Calculated properties

| compound | symmetry | theory | computed band-gap energy [eV] |
|---|---|---|---|
| C₄H₆N₆O₅ | P2₁ | DFT-HSE06 | 3.4 |
| Mg₂NiAs₂ | P6₃/mmc | DFT-HSE06 | 0.0 |
| BaCa₂In₆O₁₂ | P-6 | DFT-HSE06 | 3.6 |
| RbCoRhS₃ | P2₁/m | DFT-HSE06 | 2.2 |
| Ag3CuBr6 | P21/c | DFT-HSE06 | 0.0 |
| Hf₂ON₂ | P1 | DFT-HSE06 | 3.0 |
| Co₂FeSe₄ | C2/m | DFT-HSE06 | 0.2 |
| MnNiPtIn | F-43m | DFT-r2SCAN | 0.0 |